PET-OMat-S (machine-learned potential) gives Ge3Pb in Cmcm a Hill-averaged shear modulus GH of 24.35 GPa, an E_VRH of 61.91 GPa, a Voigt-Reuss-Hill Poisson ratio ν_VRH of 0.271, a polycrystalline longitudinal sound velocity of 3.541 km s⁻¹, an isotropic aggregate VS of 1.984 km s⁻¹ and a Debye temperature from elastic constants of 215.1 K.
PBEsol gives rock-salt ZrN in Fm-3m (+1.5% uniaxial strain along [001]) a density of electronic states g(E) within roughly 0.2 eV on either side of the Fermi level of 0.331 states/eV per atom, a mean Fermi speed of 10.17 10⁵ m/s, an E(ε) − E(0) of 3.991 meV atom⁻¹ and a σ_uniaxial (tensile > 0) of 7.453 GPa.
PBEsol predicts that Cs2AgAsCl6 in P4/mmm has a density of electronic states g(E) within roughly 0.2 eV on either side of the Fermi level of 0.124 states/eV per atom, a Hill-averaged shear modulus GH of 15.00 GPa, an E_VRH of 38.54 GPa, a c11 of 72.24 GPa, a c12 of 22.68 GPa and a c13 of 14.64 GPa.
PET-MAD-S 1.6+D3(BJ) (machine-learned potential) gives CdO3Zn2 in I-4m2 ((001) in-plane biaxial strain of +1.5%) an E(ε) − E(0) of 1.034 meV atom⁻¹ and an average of the two in-plane principal stresses (tension taken as positive) of 0.857 GPa.
MACE-MPA-0 (machine-learned potential) gives As3BGa2 in Imm2 ((010) in-plane biaxial strain of -2%) (remark: without LO-TO splitting) a highest Γ-point phonon frequency of 390 cm⁻¹.
PBEsol predicts that GePd2 in Pnma has a ρ_calc of 10.63 g cm⁻³, a nearest-neighbor distance averaged over all atoms of 2.452 Å, an a-axis lattice constant of 6.390 Å, a unit-cell edge length b of 3.719 Å, a cell parameter along the c axis of 7.505 Å and an average distance from the Pd site to its 13 nearest neighbors of 2.864 Å. Experimentally, GePd2 (Fe2P type, P-62m) has a density of 10.69 g/cm³ (X-ray density).
PET-OMAD-S (machine-learned potential) gives CdC2Se2 in Pc a Hill-averaged shear modulus GH of 29.04 GPa and an E_VRH of 75.49 GPa.
PBEsol predicts that MgW in Cmmm ((001) in-plane biaxial strain of -0.75%) has a density of electronic states g(E) within roughly 0.2 eV on either side of the Fermi level of 0.555 states/eV per atom, a mean Fermi speed of 5.171 10⁵ m/s, an E(ε) − E(0) of 2.615 meV atom⁻¹ and an average of the two in-plane principal stresses (tension taken as positive) of -3.196 GPa.